First-principles data

| Compound | Space group | Case | Functional | Result |
|---|---|---|---|---|
| monoclinic SnK$_2$Ge$_2$O$_7$ | C2/c | gap: HSE06, wavelength: 589, thickness: 500 | r2SCAN with independent particles and HSE06's gap | polarization anisotropy of the absorption onset 0.53 eV; optical absorption coefficient α at 589 nm 0.00 per μm; high-frequency dielectric constant ε$_∞$ in the independent-particle approximation 3.02; V-number 44.6 |
| rhombohedral Sr$_2$AsI | R-3m | gap: own, wavelength: 450, thickness: 500 | r2SCAN with independent particles and r2SCAN's gap | polarization anisotropy of the absorption onset 0.15 eV; optical absorption coefficient α at 450 nm 16.88 per μm; photovoltaic efficiency limit for an absorber thickness of 500 nm 21.0 %; high-frequency dielectric constant ε$_∞$ in the independent-particle approximation 5.71 |